GFN1-xTB (tight binding) predicts that Ti2C (Pbcn) has a total-energy difference E − E_Fd-3m of -1.21 meV atom⁻¹.
rigid-ion Morse (force field) gives magnesium aluminate (#63) a total-energy difference E − E_Fd-3m of 5.73 meV atom⁻¹.